Ga4Co [R-3m, no. 166] was studied in r²SCAN, where its ΔEf equals -0.07 eV/atom. CaLa2Co2Si3O12 [I41/acd] (element: Co) was studied in PBEsol+U+V, where its mean U_LR equals 7.64 eV, its average metal–ligand intersite Hubbard V from linear response equals 0.84 eV and its PBEsol+U+V d-orbital weight at the VBM equals 9 %.